Simulation summary

clean TiN(100) surface, surface Ti atom (bonded to 5 N, and to F of the adsorbate; 0.1 Å above the adsorbate-free surface's top heavy atom; one of 2 alike) beside reacted F2 (split into 2 × F (on Ti)), surface concentration Γ = 0.86 nm⁻²; RPBE ΔSCF on r²SCAN+rVV10 geometries (remark: its lab check passed, but had no case like this; its calibration, in a metal, may not carry over; other products may be lower); core-level Ti 2p3/2 binding energy (from the Fermi level, calibrated to one measured line) 455.55 eV
bare C54-phase TiSi2(001), surface Ti atom (bonded to 8 Si, and to O of the adsorbate; level with the adsorbate-free surface's top heavy atom) beside intact adsorbed iPrOH, surface concentration Γ = 0.64 nm⁻²; RPBE ΔSCF on r²SCAN+rVV10 geometries (remark: its lab check passed, but had no case like this; the thin slab distorts; the surface is metastable, as it has a lower form; its calibration, in a metal, may not carry over); core-level Ti 2p3/2 binding energy (from the Fermi level, calibrated to one measured line) 454.06 eV